Crystal  Symmetry  Case  Functional  Remark  Result
V-phase AlSc<sub>2</sub>Si<sub>2</sub> (100) surface  -  slab thickness = 19.6 Å  PBEsol  -  surface energy 1.7 J/m2
minium (lead tetroxide)  -  Na at the Pb position (NaPb) (6-fold site), 1 in every 12 substituted  HSE06  doubtful: it includes the strain energy of another functional's geometry  substitution energy 3.4 eV
Bi<sub>2</sub>CuPd<sub>9</sub>  P4/mmm  -  r²SCAN+SOC  -  density of states within about 0.4 eV of the Fermi level 0.640 states/eV per atom
AlIn<sub>2</sub>As<sub>3</sub>  C222<sub>1</sub>  -  PBEsol  -  mean electron effective mass 0.03 m_e
Al<sub>3</sub>GaSb<sub>4</sub>  P3m1  neutral Sb monovacancy (VSb) (site 1 of 4), 32-atom supercell, elemental reference states  HSE06  doubtful: it includes the strain energy of another functional's geometry  formation energy 3.8 eV
Zn<sub>2</sub>HgS<sub>3</sub>  R3m  Mg at the Zn position (MgZn) (site 1 of 2), 1 in every 8 substituted  optB88-vdW  doubtful: it includes the strain energy of another functional's geometry  substitution energy -1.4 eV
AgAsO<sub>3</sub> (110) surface  C2/m  slab thickness = 8.2 Å  LDA  -  surface energy 1.0 J/m2
Mo<sub>2</sub>WNb<sub>3</sub>  -  thin film exposing the (001) face, film thickness ~14 Å, {110}-oriented with respect to the parent cubic axes, Ta in place of the outermost Mo  r²SCAN  -  theoretical band gap 0.0 eV